| formula | symmetry | system | theory | remark | specific surface energy [J/m^2] |
|---|---|---|---|---|---|
| Mn<sub>4</sub>AlSnC<sub>2</sub> | No. 187 | (11-20) slab, t<sub>film</sub> = 4.4 Å | SevenNet-0 (machine-learned potential) | not the ground state | 1.66 |